Calculated properties

formula  symmetry  system  method  result
Cu4SeTe3  #99  -  vdW-DF-cx  formation energy 0.05 eV per atom
half-Heusler HfPtGe  #216  -  DFT-PBEsol  elastic constant C44 83.11 GPa; Poisson's ratio (Hill average) 0.322; longitudinal speed of sound in a polycrystal 4.405 km/s; transverse speed of sound in a polycrystal 2.255 km/s; elastic Debye temperature 282.0 K
YScInN3  P3m1  -1.6% biaxial strain in the (11-20) plane  DFT-PBEsol  strain normal to the (11-20) plane 1.005 %
HfSnO4  P-3m1  +1% biaxial strain in the (0001) plane  HSE06@PBE  calculated smallest direct gap 3.592 eV